DFT results

Compound & Symmetry & Case & Theory & Largest eigenvalue of κ$_{lat}$ (r2SCAN, phonon BTE, T = 300 K) [W m-1 K-1] & Direction-averaged phonon thermal conductivity of the isotopically pure crystal at 300 K from the Boltzmann transport equation with r2SCAN [W m-1 K-1] & Four-phonon scattering rate of heat-carrying phonons normalized to their total rate at 300 K (Boltzmann equation, r2SCAN functional) [%] & MFP below which phonons contribute 50% of κ$_{lat}$ at 300 K (r²SCAN, BTE) [nm] & Lattice thermal conductivity κ$_{a}$ at 300 K from r2SCAN BTE calculations [W m-1 K-1] & b-axis κ$_{l}$ at T = 300 K obtained by solving the BTE with the r²SCAN functional [W m-1 K-1] \\
\hline
Hf3SnO8 & P-1 & temperature: 300 & r²SCAN & 7.05 & 6.54 & 4.0 & 38.5 & 6.90 & 5.84 \\